1. arsenopyrite-type RuSSb, point defect F_S: HSE06 donor level (+1/0) above E_v 0.40 eV, donor level (+1/0) below E_c 1.14 eV, acceptor level (0/-1) above E_v 0.74 eV, acceptor level (0/-1) below E_c 0.81 eV
2. high-temperature clinoenstatite (MgO₃Si), point defect Oᵢ: HSE06 donor level (+1/0) above E_v 1.07 eV, donor level (+1/0) below E_c 5.52 eV, acceptor level (0/-1) above E_v 2.94 eV, acceptor level (0/-1) below E_c 3.65 eV, double acceptor level (-1/-2) above E_v 2.99 eV, double acceptor level (-1/-2) below E_c 3.59 eV
3. Cd4Te2SeS in I-42m, (001) surface, ending in half a plane of Cd over 2 Te, from the bulk band edges: r2SCAN+rVV10 conduction band minimum below the vacuum level 4.4 eV
4. Cu₂MgS₃SeSi in Cm, point defect V_Cu: HSE06 acceptor level (0/-1) above E_v 0.17 eV, acceptor level (0/-1) below E_c 2.52 eV